Crystal	Space group	Case	Functional	Result
NiMg(10-10) surface	#194	t_film = 12.9 Å	HSE	vacuum work function 3.88 eV
In2Al3P5	C2	-	GGA-PBEsol	bulk modulus B 79 GPa